Relaxed structures from a DFT study of these cases:
- dicarbonyl(cyclopentadienyl)cobalt adsorbed on a full inhibitor layer of acetic acid (bound by AcOH → C2H3O2* + ½ H2; 6.7 per nm²) on bare Cu(111)
- the reaction [C2H3O2]* + CoCp(CO)2 → [C2H3O2]Co(C5H5)(CO)* + CO (CoCp(CO)2 = dicarbonyl(cyclopentadienyl)cobalt) at a full inhibitor layer of acetic acid (bound by AcOH → C2H3O2* + ½ H2; 6.7 per nm²) on bare Cu(111)
- dicarbonyl(cyclopentadienyl)cobalt adsorbed on a full inhibitor layer of acetic acid (bound by AcOH → C2H3O2* + ½ H2; 6.7 per nm²), less one molecule per cell, on bare Cu(111)
- the reaction CoCp(CO)2 → Co(C5H5)(CO)* + CO* (CoCp(CO)2 = dicarbonyl(cyclopentadienyl)cobalt) at a full inhibitor layer of acetic acid (bound by AcOH → C2H3O2* + ½ H2; 6.7 per nm²), less one molecule per cell, on bare Cu(111)
- the reaction [C2H3O2]* + CoCp(CO)2 → [C2H3O2]Co(C5H5)(CO)* + CO (CoCp(CO)2 = dicarbonyl(cyclopentadienyl)cobalt) at a full inhibitor layer of acetic acid (bound by AcOH → C2H3O2* + ½ H2; 6.7 per nm²), less one molecule per cell, on bare Cu(111)

They can include metastable forms and reference structures, such as a clean host or a free molecule. Learned potentials proposed many of the starting structures, and made any amorphous part.

A slab (C25CoCu108H32O20), relaxed in r2SCAN+rVV10 with the first 54 atoms held:
186
Lattice="13.0813 0 0 -6.5407 11.3288 0 0 0 30" pbc="T T F"
Cu 2.907 0 6
Cu 7.267 0 6
Cu 11.628 0 6
Cu 0.727 1.259 6
Cu 5.087 1.259 6
Cu 9.448 1.259 6
Cu -1.454 2.518 6
Cu 2.907 2.518 6
Cu 7.267 2.518 6
Cu 0.727 3.776 6
Cu 5.087 3.776 6
Cu 9.448 3.776 6
Cu -1.454 5.035 6
Cu 2.907 5.035 6
Cu 7.267 5.035 6
Cu -3.634 6.294 6
Cu 0.727 6.294 6
Cu 5.087 6.294 6
Cu -1.454 7.553 6
Cu 2.907 7.553 6
Cu 7.267 7.553 6
Cu -3.634 8.811 6
Cu 0.727 8.811 6
Cu 5.087 8.811 6
Cu -5.814 10.07 6
Cu -1.453 10.07 6
Cu 2.907 10.07 6
Cu 1.454 0 8.056
Cu 5.814 0 8.056
Cu 10.174 0 8.056
Cu -0.727 1.259 8.056
Cu 3.634 1.259 8.056
Cu 7.994 1.259 8.056
Cu 1.454 2.518 8.056
Cu 5.814 2.518 8.056
Cu 10.174 2.518 8.056
Cu -0.727 3.776 8.056
Cu 3.634 3.776 8.056
Cu 7.994 3.776 8.056
Cu -2.907 5.035 8.056
Cu 1.454 5.035 8.056
Cu 5.814 5.035 8.056
Cu -0.727 6.294 8.056
Cu 3.634 6.294 8.056
Cu 7.994 6.294 8.056
Cu -2.907 7.553 8.056
Cu 1.454 7.553 8.056
Cu 5.814 7.553 8.056
Cu -5.087 8.811 8.056
Cu -0.727 8.811 8.056
Cu 3.634 8.811 8.056
Cu -2.907 10.07 8.056
Cu 1.454 10.07 8.056
Cu 5.814 10.07 8.056
Cu 6.504 1.235 10.058
Cu 10.902 1.217 10.128
Cu 0.01 2.5 10.136
Cu 8.743 2.495 10.081
Cu 2.153 3.743 10.096
Cu 6.526 3.759 10.057
Cu 10.884 3.772 10.127
Cu -0.025 5.012 10.135
Cu 4.362 5.014 10.087
Cu 8.705 5 10.121
Cu -2.198 6.277 10.115
Cu 2.146 6.289 10.109
Cu 6.533 6.277 10.107
Cu -0.004 7.548 10.081
Cu 4.341 7.512 10.1
Cu -4.356 7.551 10.092
Cu -2.189 8.81 10.132
Cu 2.189 8.784 10.075
Cu 6.562 8.793 10.095
Cu -0.022 10.053 10.075
Cu 4.353 10.063 10.089
Cu -2.209 11.318 10.142
Cu 2.18 11.317 10.086
Cu 2.169 1.253 10.157
Cu 4.339 2.498 10.155
Cu -4.373 10.059 10.165
Cu 6.541 11.313 10.157
Cu 7.261 0.02 12.04
Cu 7.263 2.471 11.989
Cu 2.902 5.036 12.024
Cu 5.078 8.767 12.018
Cu 11.61 2.487 12.088
Cu 5.098 3.774 12.13
Cu 7.241 4.95 12.109
Cu 0.718 6.297 12.139
Cu 9.412 6.257 12.103
Cu -1.427 7.538 12.095
Cu 7.261 7.507 12.116
Cu 0.746 8.83 12.058
Cu 2.915 10.032 12.087
Cu 2.885 0.004 12.179
Cu 9.448 1.224 12.153
Cu 0.682 1.256 12.21
Cu 5.114 1.262 12.181
Cu 2.909 2.555 12.202
Cu 9.425 3.717 12.203
Cu 0.691 3.784 12.193
Cu -1.527 4.99 12.192
Cu 5.063 6.301 12.164
Cu 2.912 7.503 12.186
Cu -3.583 8.789 12.179
Cu 7.245 10.002 12.2
Cu -1.417 10.064 12.159
Cu 5.058 11.284 12.211
O 8.223 6.726 13.832
O -0.285 7.07 13.843
O 1.738 9.634 13.75
O 6.156 4.226 13.866
O 2.75 0.102 14.115
O 5.478 1.11 14.114
O 9 1.269 14.068
O 3.052 3.231 14.098
O 9.061 3.514 14.145
O 1.046 4.241 14.108
O 6.823 9.561 14.113
O -1.138 10.193 14.092
O 4.858 10.648 14.113
O 0.789 1.192 14.174
O -1.657 5.336 14.182
O 5.179 6.215 14.168
O 2.748 7.695 14.211
O -3.488 8.464 14.158
C 8.778 2.383 14.632
C 2.148 3.931 14.642
C 5.725 5.178 14.608
C -0.964 6.288 14.601
C -4.216 7.546 14.588
C 2.163 8.738 14.568
C 1.787 0.644 14.72
C 5.739 9.923 14.656
C -1.123 11.307 14.679
H 6.985 2.355 15.676
H -1.39 3.581 15.799
H 2.863 5.498 15.841
C 8.046 2.333 15.937
H 5.197 8.333 15.917
H 10.903 1.034 16.019
C 2.434 4.503 16.002
C 1.897 9.008 16.016
C 5.464 9.388 16.036
C 5.913 5.021 16.086
C -0.919 6.595 16.068
C 8.725 7.333 16.063
C 1.858 0.639 16.221
H -1.264 7.622 16.212
H 0.817 8.965 16.165
C -1.149 11.281 16.184
H 6.982 5.04 16.299
H 9.068 6.328 16.312
H 7.669 7.392 16.326
H 2.219 10.023 16.254
H 5.539 4.047 16.4
H 0.117 6.546 16.407
H 2.673 1.298 16.526
H 8.257 1.405 16.463
H 3.151 3.891 16.546
H 4.637 9.914 16.505
H -1.819 10.49 16.519
H 5.082 0.914 16.585
C -1.213 2.93 16.645
H 8.29 3.187 16.562
H 1.513 4.61 16.569
H 5.411 5.816 16.632
H -1.54 5.909 16.638
H -3.789 8.072 16.624
H -4.437 10.963 16.569
H -0.145 11.061 16.553
H 0.929 0.986 16.661
H 2.392 8.282 16.657
H 6.36 9.449 16.653
C 11.445 1.597 16.766
C -0.515 3.281 17.86
C 11.865 1.123 18.059
H -0.1 4.25 18.088
Co 10.646 2.739 18.35
H 11.672 0.14 18.459
C 9.95 4.28 18.613
C -0.478 2.15 18.714
O 9.472 5.316 18.783
C 9.325 1.921 19.069
O 8.429 1.361 19.526
H -0.023 2.092 19.689

A slab (C25CoCu108H32O20), relaxed in r2SCAN+rVV10 with the first 54 atoms held:
186
Lattice="13.0813 0 0 -6.5407 11.3288 0 0 0 30" pbc="T T F"
Cu 2.907 0 6
Cu 7.267 0 6
Cu 11.628 0 6
Cu 0.727 1.259 6
Cu 5.087 1.259 6
Cu 9.448 1.259 6
Cu -1.454 2.518 6
Cu 2.907 2.518 6
Cu 7.267 2.518 6
Cu 0.727 3.776 6
Cu 5.087 3.776 6
Cu 9.448 3.776 6
Cu -1.454 5.035 6
Cu 2.907 5.035 6
Cu 7.267 5.035 6
Cu -3.634 6.294 6
Cu 0.727 6.294 6
Cu 5.087 6.294 6
Cu -1.454 7.553 6
Cu 2.907 7.553 6
Cu 7.267 7.553 6
Cu -3.634 8.811 6
Cu 0.727 8.811 6
Cu 5.087 8.811 6
Cu -5.814 10.07 6
Cu -1.453 10.07 6
Cu 2.907 10.07 6
Cu 1.454 0 8.056
Cu 5.814 0 8.056
Cu 10.174 0 8.056
Cu -0.727 1.259 8.056
Cu 3.634 1.259 8.056
Cu 7.994 1.259 8.056
Cu 1.454 2.518 8.056
Cu 5.814 2.518 8.056
Cu 10.174 2.518 8.056
Cu -0.727 3.776 8.056
Cu 3.634 3.776 8.056
Cu 7.994 3.776 8.056
Cu -2.907 5.035 8.056
Cu 1.454 5.035 8.056
Cu 5.814 5.035 8.056
Cu -0.727 6.294 8.056
Cu 3.634 6.294 8.056
Cu 7.994 6.294 8.056
Cu -2.907 7.553 8.056
Cu 1.454 7.553 8.056
Cu 5.814 7.553 8.056
Cu -5.087 8.811 8.056
Cu -0.727 8.811 8.056
Cu 3.634 8.811 8.056
Cu -2.907 10.07 8.056
Cu 1.454 10.07 8.056
Cu 5.814 10.07 8.056
Cu 6.506 1.236 10.058
Cu 10.901 1.218 10.128
Cu 0.011 2.501 10.135
Cu 8.744 2.496 10.08
Cu 2.154 3.744 10.096
Cu 6.527 3.759 10.057
Cu 10.885 3.773 10.127
Cu -0.025 5.012 10.134
Cu 4.362 5.015 10.086
Cu 8.705 5.001 10.121
Cu -2.197 6.277 10.115
Cu 2.147 6.29 10.109
Cu 6.533 6.278 10.108
Cu -0.004 7.548 10.08
Cu 4.341 7.513 10.101
Cu -4.356 7.552 10.092
Cu -2.189 8.81 10.133
Cu 2.19 8.785 10.074
Cu 6.562 8.794 10.095
Cu -0.022 10.054 10.075
Cu 4.354 10.064 10.088
Cu -2.209 11.319 10.142
Cu 2.179 11.318 10.086
Cu 2.169 1.254 10.157
Cu 4.339 2.498 10.154
Cu -4.372 10.06 10.165
Cu 6.541 11.314 10.157
Cu 7.261 0.022 12.043
Cu 7.265 2.473 11.99
Cu 2.904 5.039 12.024
Cu 5.079 8.77 12.018
Cu 11.612 2.489 12.088
Cu 5.098 3.775 12.127
Cu 7.241 4.952 12.111
Cu 0.72 6.298 12.136
Cu 9.414 6.258 12.1
Cu -1.427 7.539 12.095
Cu 7.262 7.511 12.116
Cu 0.746 8.831 12.054
Cu 2.918 10.035 12.082
Cu 2.887 0.007 12.18
Cu 9.448 1.227 12.155
Cu 0.684 1.259 12.211
Cu 5.115 1.265 12.179
Cu 2.91 2.556 12.204
Cu 9.427 3.72 12.202
Cu 0.692 3.785 12.191
Cu -1.526 4.992 12.195
Cu 5.063 6.304 12.165
Cu 2.913 7.507 12.191
Cu -3.583 8.792 12.182
Cu 7.246 10.006 12.198
Cu -1.417 10.065 12.158
Cu 5.059 11.287 12.213
O 1.732 9.647 13.74
O 8.216 6.728 13.826
O -0.283 7.075 13.836
O 6.168 4.232 13.861
O 2.753 0.104 14.117
O 5.489 1.11 14.111
O 9 1.276 14.07
O 3.057 3.241 14.101
O 9.07 3.522 14.145
O 1.046 4.243 14.106
O 6.825 9.56 14.109
O -1.142 10.193 14.092
O 4.859 10.646 14.115
O 0.79 1.19 14.174
O -1.649 5.338 14.188
O 5.174 6.211 14.17
O 2.748 7.715 14.219
O -3.488 8.46 14.161
C 8.789 2.393 14.636
C 2.151 3.943 14.639
C 5.727 5.177 14.606
C -0.952 6.29 14.601
C -4.213 7.538 14.587
C 2.16 8.76 14.567
C 1.781 0.63 14.722
C 5.741 9.92 14.655
C -1.125 11.308 14.678
H 7.011 2.364 15.71
H -1.278 3.559 15.816
H 2.884 5.524 15.81
H 5.193 8.325 15.907
H 10.879 1.058 16.027
C 8.077 2.346 15.953
C 2.441 4.537 15.99
C 1.895 9.048 16.012
C 5.469 9.377 16.031
C 5.908 5.01 16.084
C -0.892 6.598 16.067
C 8.744 7.303 16.06
C 1.832 0.601 16.223
H -1.27 7.612 16.216
H 0.813 9.03 16.159
H 2.237 10.059 16.238
C -1.158 11.292 16.182
H 6.977 5.018 16.302
H 9.088 6.292 16.286
H 7.69 7.358 16.336
H 5.525 4.036 16.389
H 0.151 6.589 16.388
H 8.3 1.422 16.48
H 3.149 3.929 16.548
H 1.52 4.67 16.549
H 4.649 9.906 16.509
H -1.74 10.438 16.528
H 0.85 0.778 16.65
H 4.967 0.892 16.565
H 2.506 1.395 16.556
H 8.33 3.203 16.57
H 5.41 5.805 16.633
H -1.479 5.892 16.648
H -3.763 8.03 16.628
H 6.369 9.427 16.644
H -4.296 10.98 16.56
H -0.139 11.194 16.56
C -1.141 2.9 16.663
H 2.376 8.32 16.662
C 11.444 1.592 16.778
C -0.431 3.209 17.882
C 11.829 1.095 18.073
H 0.037 4.154 18.112
Co 10.699 2.773 18.36
H 11.579 0.124 18.472
C 10.08 4.348 18.624
C -0.459 2.079 18.733
O 9.654 5.404 18.804
C 9.339 2.028 19.087
O 8.416 1.524 19.556
H -0.012 1.994 19.71

A slab (C25CoCu108H32O20), relaxed in r2SCAN+rVV10 with the first 54 atoms held:
186
Lattice="13.0813 0 0 -6.5407 11.3288 0 0 0 30" pbc="T T F"
Cu 2.907 0 6
Cu 7.267 0 6
Cu 11.628 0 6
Cu 0.727 1.259 6
Cu 5.087 1.259 6
Cu 9.448 1.259 6
Cu -1.454 2.518 6
Cu 2.907 2.518 6
Cu 7.267 2.518 6
Cu 0.727 3.776 6
Cu 5.087 3.776 6
Cu 9.448 3.776 6
Cu -1.454 5.035 6
Cu 2.907 5.035 6
Cu 7.267 5.035 6
Cu -3.634 6.294 6
Cu 0.727 6.294 6
Cu 5.087 6.294 6
Cu -1.454 7.553 6
Cu 2.907 7.553 6
Cu 7.267 7.553 6
Cu -3.634 8.811 6
Cu 0.727 8.811 6
Cu 5.087 8.811 6
Cu -5.814 10.07 6
Cu -1.453 10.07 6
Cu 2.907 10.07 6
Cu 1.454 0 8.056
Cu 5.814 0 8.056
Cu 10.174 0 8.056
Cu -0.727 1.259 8.056
Cu 3.634 1.259 8.056
Cu 7.994 1.259 8.056
Cu 1.454 2.518 8.056
Cu 5.814 2.518 8.056
Cu 10.174 2.518 8.056
Cu -0.727 3.776 8.056
Cu 3.634 3.776 8.056
Cu 7.994 3.776 8.056
Cu -2.907 5.035 8.056
Cu 1.454 5.035 8.056
Cu 5.814 5.035 8.056
Cu -0.727 6.294 8.056
Cu 3.634 6.294 8.056
Cu 7.994 6.294 8.056
Cu -2.907 7.553 8.056
Cu 1.454 7.553 8.056
Cu 5.814 7.553 8.056
Cu -5.087 8.811 8.056
Cu -0.727 8.811 8.056
Cu 3.634 8.811 8.056
Cu -2.907 10.07 8.056
Cu 1.454 10.07 8.056
Cu 5.814 10.07 8.056
Cu 10.899 1.257 10.016
Cu 2.181 8.77 10.05
Cu 0.012 2.491 10.117
Cu 8.693 2.486 10.111
Cu 6.517 3.727 10.099
Cu -2.172 3.772 10.093
Cu -0.008 5.021 10.116
Cu 4.36 4.99 10.138
Cu 8.707 5.022 10.06
Cu -2.215 6.277 10.077
Cu 2.163 6.254 10.121
Cu 6.528 6.275 10.079
Cu -0.018 7.532 10.074
Cu 4.358 7.52 10.1
Cu -4.363 7.563 10.081
Cu -2.189 8.814 10.101
Cu 6.537 8.796 10.128
Cu 4.352 10.048 10.059
Cu -0.011 10.08 10.097
Cu -6.524 11.308 10.122
Cu 2.155 11.323 10.097
Cu 6.522 1.234 10.208
Cu 2.18 1.265 10.167
Cu 4.337 2.48 10.211
Cu 2.187 3.763 10.169
Cu -4.379 10.067 10.161
Cu -2.21 11.322 10.156
Cu 11.589 0.004 12.035
Cu 7.276 4.957 12.046
Cu 0.694 8.774 12.015
Cu 2.908 10.063 12.025
Cu 9.478 1.274 12.132
Cu 11.585 2.534 12.09
Cu 0.662 3.78 12.127
Cu 9.44 3.759 12.076
Cu -1.532 5.026 12.147
Cu 9.373 6.247 12.089
Cu 0.704 6.295 12.148
Cu 5.152 6.279 12.114
Cu -1.503 7.508 12.056
Cu 2.913 7.506 12.097
Cu 7.271 7.516 12.101
Cu -3.614 8.806 12.136
Cu 5.04 8.801 12.114
Cu -1.417 10.025 12.119
Cu 2.85 0.006 12.197
Cu 0.649 1.236 12.184
Cu 5.157 3.717 12.182
Cu 2.94 5.063 12.201
Cu 7.2 9.999 12.246
Cu 7.329 0.013 12.286
Cu 5.101 1.198 12.262
Cu 7.348 2.501 12.277
Cu 2.874 2.559 12.304
O 2.033 8.985 13.535
C 10.585 0.698 13.585
O 8.223 6.753 13.835
O -1.688 6.156 13.877
O 2.559 0.006 14.128
O 0.565 1.025 14.143
O 5.375 3.615 14.114
O 0.593 3.913 14.054
O 3.107 5.793 14.078
O 5.28 6.338 14.077
O 0.459 6.724 14.099
O -3.559 8.549 14.101
O 4.723 9.04 14.064
O -1.292 9.935 14.052
O 5.173 0.84 14.204
O 6.891 9.545 14.223
O 2.616 2.964 14.272
O 1.267 10.89 14.372
C 1.673 9.731 14.536
O 7.365 2.768 14.625
C -0.678 6.525 14.575
C -4.295 7.658 14.558
C 1.552 0.481 14.711
O 10.747 0.55 14.724
H -1.813 3.335 14.738
C 1.59 3.528 14.731
C 4.199 6.07 14.657
C 5.756 9.318 14.727
C -1.411 11.011 14.702
H 9.222 5.069 14.829
C 6.17 3.124 14.938
C 10.608 3.498 15.577
C 9.55 4.443 15.644
H 1.871 8.01 15.731
C 1.806 9.085 15.875
Co 8.738 2.57 15.997
C -0.924 6.783 16.032
C 8.554 7.602 16.036
H -1.477 7.724 16.102
C 1.552 0.428 16.214
C 1.487 3.81 16.206
C 4.188 6.083 16.162
H 7.567 7.192 16.244
C 5.593 9.43 16.221
C -1.589 10.884 16.188
H 4.584 2.94 16.31
C 5.671 2.99 16.347
H 1.445 4.893 16.329
H 2.717 9.457 16.346
H -2.124 9.961 16.41
H 5.132 10.398 16.428
H 3.855 5.113 16.523
H -1.538 5.988 16.455
H 3.473 6.826 16.518
H -3.78 6.946 16.484
H -4.417 8.597 16.461
H 0.97 9.347 16.518
H -4.65 10.778 16.548
H 4.41 0.41 16.581
H 0.566 0.653 16.614
H 2.265 1.168 16.579
H 0.551 3.398 16.587
H 5.178 6.304 16.556
H 0.01 6.88 16.578
H 4.92 8.657 16.583
H 6.545 9.377 16.738
H -0.607 10.849 16.662
C 8.326 1.109 16.791
H 6.085 2.106 16.823
C 10.61 2.791 16.8
H 2.329 3.409 16.765
H 5.981 3.858 16.932
C 8.966 4.411 16.95
H 11.25 1.961 17.055
H 8.155 5.025 17.306
O 8.14 0.243 17.535
C 9.603 3.37 17.66
H 9.373 3.042 18.663

A slab (C25CoCu108H32O20), relaxed in r2SCAN+rVV10 with the first 54 atoms held:
186
Lattice="13.0813 0 0 -6.5407 11.3288 0 0 0 30" pbc="T T F"
Cu 2.907 0 6
Cu 7.267 0 6
Cu 11.628 0 6
Cu 0.727 1.259 6
Cu 5.087 1.259 6
Cu 9.448 1.259 6
Cu -1.454 2.518 6
Cu 2.907 2.518 6
Cu 7.267 2.518 6
Cu 0.727 3.776 6
Cu 5.087 3.776 6
Cu 9.448 3.776 6
Cu -1.454 5.035 6
Cu 2.907 5.035 6
Cu 7.267 5.035 6
Cu -3.634 6.294 6
Cu 0.727 6.294 6
Cu 5.087 6.294 6
Cu -1.454 7.553 6
Cu 2.907 7.553 6
Cu 7.267 7.553 6
Cu -3.634 8.811 6
Cu 0.727 8.811 6
Cu 5.087 8.811 6
Cu -5.814 10.07 6
Cu -1.453 10.07 6
Cu 2.907 10.07 6
Cu 1.454 0 8.056
Cu 5.814 0 8.056
Cu 10.174 0 8.056
Cu -0.727 1.259 8.056
Cu 3.634 1.259 8.056
Cu 7.994 1.259 8.056
Cu 1.454 2.518 8.056
Cu 5.814 2.518 8.056
Cu 10.174 2.518 8.056
Cu -0.727 3.776 8.056
Cu 3.634 3.776 8.056
Cu 7.994 3.776 8.056
Cu -2.907 5.035 8.056
Cu 1.454 5.035 8.056
Cu 5.814 5.035 8.056
Cu -0.727 6.294 8.056
Cu 3.634 6.294 8.056
Cu 7.994 6.294 8.056
Cu -2.907 7.553 8.056
Cu 1.454 7.553 8.056
Cu 5.814 7.553 8.056
Cu -5.087 8.811 8.056
Cu -0.727 8.811 8.056
Cu 3.634 8.811 8.056
Cu -2.907 10.07 8.056
Cu 1.454 10.07 8.056
Cu 5.814 10.07 8.056
Cu 13.074 0.006 10.098
Cu 6.522 1.243 10.119
Cu 10.908 1.245 10.092
Cu 4.336 2.495 10.146
Cu 8.702 2.493 10.072
Cu 2.157 3.744 10.097
Cu -2.172 3.77 10.103
Cu 6.526 3.755 10.094
Cu -0.02 5.017 10.127
Cu 4.36 5.014 10.097
Cu 8.702 5.03 10.086
Cu -2.201 6.28 10.112
Cu 2.158 6.287 10.098
Cu 6.517 6.254 10.105
Cu -4.35 7.554 10.083
Cu -0.008 7.552 10.083
Cu 2.191 8.777 10.111
Cu 6.525 8.796 10.076
Cu 4.362 10.036 10.101
Cu -4.344 10.057 10.116
Cu -0.023 10.057 10.094
Cu -2.203 11.322 10.141
Cu 2.178 11.296 10.067
Cu 2.173 1.254 10.156
Cu -0.007 2.508 10.164
Cu 4.362 7.538 10.153
Cu -2.194 8.803 10.151
Cu 2.899 5.023 12.038
Cu 7.241 7.522 12.025
Cu 7.264 10.027 12.043
Cu 7.283 0.032 12.095
Cu 9.421 1.262 12.06
Cu 7.303 2.493 12.132
Cu 9.419 3.741 12.056
Cu 5.072 3.765 12.136
Cu 7.273 5.004 12.138
Cu 0.725 6.295 12.11
Cu 9.419 6.261 12.122
Cu -1.454 7.541 12.111
Cu 0.72 8.776 12.086
Cu 2.971 10.046 12.091
Cu 5.071 11.302 12.103
Cu 0.68 1.232 12.182
Cu 5.095 1.245 12.169
Cu 2.899 2.544 12.22
Cu 11.568 2.519 12.175
Cu 0.709 3.801 12.174
Cu -1.531 5.025 12.178
Cu 5.096 6.242 12.19
Cu 2.922 7.501 12.187
Cu -3.649 8.766 12.221
Cu 5.146 8.779 12.211
Cu -1.46 10.051 12.156
Cu -3.682 11.316 12.187
O 1.488 10.044 13.491
O 6.662 3.626 13.725
O -0.279 7.085 13.807
O 8.487 6.341 13.911
C 11.355 2.506 14.013
O 4.405 11.075 13.971
O 0.587 0.945 14.146
O 5.209 1.09 14.11
O 0.938 4.09 14.13
O -1.369 10.175 14.101
O -3.96 11.264 14.136
O 2.868 2.948 14.191
O -1.643 5.362 14.197
O 4.954 6.141 14.168
O 2.982 7.215 14.158
O -3.944 8.467 14.199
O 5.371 9.08 14.231
C -0.863 6.251 14.594
C 8.541 7.429 14.577
C 1.551 0.358 14.716
C 1.904 3.551 14.737
C 3.972 6.686 14.741
C 4.844 10.131 14.688
C -1.431 11.297 14.682
C 1.454 10.486 14.753
O 8.091 0.34 15.006
C 6.91 3.465 14.982
O 11.246 2.492 15.142
O 8.079 3.286 15.391
H 4.817 3.416 15.389
H 1.86 8.543 15.494
H 0.202 9.069 15.63
H 6.952 8.174 15.719
C 1.236 9.397 15.754
C 5.755 3.547 15.923
C 7.78 7.476 15.871
C -0.585 6.422 16.056
H 7.379 6.495 16.105
C 1.457 0.135 16.202
C 1.869 3.624 16.243
H 0.456 6.708 16.195
C 3.978 6.686 16.25
C 4.676 10.274 16.177
C -1.585 11.292 16.176
H 5.787 4.533 16.393
H 9.736 5.509 16.384
H -1.205 7.24 16.436
H -4.941 10.401 16.405
H 4.556 11.322 16.446
H 4.451 0.872 16.496
H 3.768 9.744 16.471
H -2.139 10.409 16.488
H 0.5 0.473 16.589
H 1.02 3.029 16.588
H 1.693 4.652 16.56
H -0.82 5.518 16.607
H 3.905 5.659 16.609
H 4.926 7.093 16.603
H -0.596 11.276 16.635
H 2.266 0.668 16.7
H 5.879 2.803 16.71
H 2.786 3.24 16.685
H 3.152 7.265 16.655
H 8.413 7.846 16.678
H 5.513 9.82 16.707
H 1.4 9.754 16.767
Co 8.64 3.089 17.219
H -1.662 3.643 17.306
C 9.595 4.931 17.285
C 8.171 1.483 17.606
C 10.483 3.929 17.754
O 7.922 0.459 18.08
C 8.448 4.977 18.147
H 7.607 5.646 18.062
C 9.844 3.282 18.842
C 8.59 3.947 19.095
H 10.228 2.441 19.399
H 7.883 3.682 19.866

A slab (C18Cu108H27O18), relaxed in r2SCAN+rVV10 with the first 54 atoms held:
171
Lattice="13.0813 0 0 -6.5407 11.3288 0 0 0 25" pbc="T T F"
Cu 2.907 0 6
Cu 7.267 0 6
Cu 11.628 0 6
Cu 0.727 1.259 6
Cu 5.087 1.259 6
Cu 9.448 1.259 6
Cu -1.454 2.518 6
Cu 2.907 2.518 6
Cu 7.267 2.518 6
Cu 0.727 3.776 6
Cu 5.087 3.776 6
Cu 9.448 3.776 6
Cu -1.454 5.035 6
Cu 2.907 5.035 6
Cu 7.267 5.035 6
Cu -3.634 6.294 6
Cu 0.727 6.294 6
Cu 5.087 6.294 6
Cu -1.454 7.553 6
Cu 2.907 7.553 6
Cu 7.267 7.553 6
Cu -3.634 8.811 6
Cu 0.727 8.811 6
Cu 5.087 8.811 6
Cu -5.814 10.07 6
Cu -1.453 10.07 6
Cu 2.907 10.07 6
Cu 1.454 0 8.056
Cu 5.814 0 8.056
Cu 10.174 0 8.056
Cu -0.727 1.259 8.056
Cu 3.634 1.259 8.056
Cu 7.994 1.259 8.056
Cu 1.454 2.518 8.056
Cu 5.814 2.518 8.056
Cu 10.174 2.518 8.056
Cu -0.727 3.776 8.056
Cu 3.634 3.776 8.056
Cu 7.994 3.776 8.056
Cu -2.907 5.035 8.056
Cu 1.454 5.035 8.056
Cu 5.814 5.035 8.056
Cu -0.727 6.294 8.056
Cu 3.634 6.294 8.056
Cu 7.994 6.294 8.056
Cu -2.907 7.553 8.056
Cu 1.454 7.553 8.056
Cu 5.814 7.553 8.056
Cu -5.087 8.811 8.056
Cu -0.727 8.811 8.056
Cu 3.634 8.811 8.056
Cu -2.907 10.07 8.056
Cu 1.454 10.07 8.056
Cu 5.814 10.07 8.056
Cu 13.073 0.002 10.109
Cu 6.524 1.237 10.107
Cu 10.903 1.23 10.081
Cu 0.013 2.509 10.126
Cu 4.325 2.479 10.114
Cu 8.709 2.506 10.09
Cu 2.158 3.748 10.094
Cu 6.514 3.754 10.058
Cu 10.876 3.779 10.118
Cu -0.023 5.02 10.125
Cu 4.349 5.033 10.07
Cu 8.709 5.009 10.103
Cu -2.196 6.283 10.108
Cu 2.153 6.297 10.105
Cu 6.531 6.265 10.113
Cu -4.355 7.555 10.089
Cu -0.003 7.556 10.089
Cu 2.192 8.782 10.118
Cu 6.538 8.777 10.104
Cu 4.37 10.041 10.115
Cu -4.348 10.052 10.121
Cu -0.022 10.054 10.102
Cu -2.206 11.312 10.145
Cu 2.177 11.3 10.07
Cu 2.169 1.246 10.16
Cu 4.361 7.548 10.151
Cu -2.189 8.808 10.153
Cu 5.025 3.765 12.05
Cu 2.881 5.031 12.031
Cu 7.291 0.037 12.099
Cu 11.601 0.007 12.146
Cu 9.441 1.258 12.062
Cu 7.23 2.486 12.085
Cu 11.608 2.506 12.069
Cu 7.229 4.954 12.092
Cu 5.085 6.236 12.149
Cu 0.717 6.304 12.131
Cu 9.422 6.253 12.088
Cu -1.443 7.545 12.108
Cu 7.272 7.508 12.108
Cu 0.731 8.79 12.108
Cu 2.973 10.047 12.097
Cu 7.267 10.035 12.059
Cu 0.669 1.254 12.194
Cu 5.074 1.258 12.154
Cu 2.885 2.544 12.206
Cu 9.449 3.71 12.199
Cu 0.688 3.795 12.173
Cu -1.523 5.003 12.175
Cu 2.924 7.507 12.21
Cu -3.623 8.785 12.219
Cu 5.151 8.79 12.206
Cu -1.446 10.066 12.185
Cu -3.689 11.318 12.195
O 1.527 10.088 13.529
O 6.972 3.694 13.744
O 8.198 6.629 13.797
O -0.291 7.083 13.841
O 4.563 11.136 14.049
O 5.227 1.175 14.09
O 0.998 4.184 14.095
O 5 6.091 14.102
O -1.306 10.26 14.134
O -3.992 11.258 14.138
O 0.628 1.084 14.166
O 2.907 3.004 14.154
O 9.159 3.596 14.192
O -1.668 5.348 14.15
O 3.049 7.201 14.186
O -3.647 8.439 14.233
O 5.451 9.083 14.193
C 7.969 3.593 14.561
C -0.937 6.259 14.589
C 8.774 7.449 14.604
C 5.174 0.065 14.687
C 1.566 0.453 14.726
C 1.974 3.653 14.698
C 4.05 6.64 14.72
C 4.974 10.139 14.703
C 1.533 10.53 14.79
O 8.18 0.381 15.055
H 1.971 8.588 15.548
H 0.308 9.101 15.703
C 1.341 9.441 15.801
C 7.608 3.459 16.004
H 7.015 2.55 16.111
C -0.817 6.464 16.069
C 8.615 7.143 16.064
C 5.078 0.107 16.188
C 1.518 0.299 16.224
C 1.996 3.807 16.196
C 4.147 6.626 16.224
C 4.85 10.205 16.202
H 6.981 4.305 16.289
H 9.077 6.174 16.265
H 0.228 6.629 16.328
H 7.551 7.05 16.287
H -1.365 7.374 16.33
H 4.589 1.029 16.497
H 1.872 4.857 16.457
H 4.951 7.307 16.508
H 3.984 9.611 16.501
H -4.861 10.579 16.48
H 4.697 11.231 16.526
H 6.09 0.107 16.6
H 0.572 0.652 16.625
H 1.141 3.267 16.608
H 2.921 3.419 16.618
H 8.498 3.4 16.626
H -1.226 5.616 16.611
H 4.422 5.628 16.564
H -2 10.564 16.557
H 2.337 0.868 16.663
H 3.221 6.948 16.696
H -4.009 7.913 16.681
H 5.73 9.769 16.674
H 1.524 9.81 16.808
